Compound, Symmetry, Case, Theory, Electron affinity [eV], experiment
rhombohedral ZnSe, "R3m, rhombohedral", "(11-20) slab, 6.0-Å-thick slab", optB88-vdW, 3.5, "ZnSe (cubic, F-43m): electron affinity 4.09 eV"